Calculated properties

compound, space group, theory, remark, formation energy [eV per atom]
V₆PtSi, Pm3̄, PBEsol, -, -0.48
SrAuP, P6̄m2, PET-MAD-S 1.6 (machine-learned potential), -, -1.05
TiPd5Zn, P4/mmm, PET-OMat-S (machine-learned potential), -, -0.48
LaMn₂Si₂, I4/mmm, LDA, doubtful: it includes the strain energy of another functional's geometry, -0.51
BaPtF, R-3m, PBEsol, -, -2.24
MgCdSSe, P63mc, SCAN, -, -1.14
ordered GaP₀.₅As₀.₃₇₅Sb₀.₁₂₅, P3m1, AM05, -, -0.30
ScMoFe₄, F4̄3m, PET-OMat-S (machine-learned potential), -, -0.06
Ca₃Mg₂Al, P4/mmm, r2SCAN, -, -0.12
CdZrSeO₆, P312, HSE06, -, -1.59
CuVO₃, Cmcm, HSE06, -, -1.77
WPt₂, I4/mmm, HSE06, -, -0.27